Within optB88-vdW, Cl substituting for S (site 2 of 3) in Pb8S7Se (Cmmm) (1 in 14) (remark: doubtful: it includes the strain energy of another functional's geometry) is found to have a substitution energy of -0.24 eV.
W₄Ta₂Ti (#12) was studied in PET-MAD-S 1.6 (machine-learned potential), where its bulk modulus B0 equals 180 GPa.
Within HSE06, the (110) surface of Ti2WAl (P4/mmm) (11.4 Å film) (remark: doubtful: it includes the strain energy of another functional's geometry) is found to have a surface formation energy of 2.56 J m-2.
A neutral Zr-on-Mo antisite (site 1 of 3) in Mo₃TiZr₂N₆ (#149) (36-atom cell, from the pure elements) was studied in r2SCAN, where its energy of formation equals -2.19 eV.